Computed values

Calculations on polar orthorhombic (Pca21) Hf0.5Zr0.5O2 with Ga on 3.12% of the cation sites and F on 1.56% of the anion sites (stress-free, one quasi-random Zr16Hf15GaO63F cell) with r2SCAN+rVV10 yield a mean Born effective charge of Ga of 3.57 e, a mean Born effective charge of Hf of 5.23 e, a mean Born effective charge of Zr of 5.32 e, a mean Born effective charge of O of -2.63 e and a mean Born effective charge of F of -1.57 e.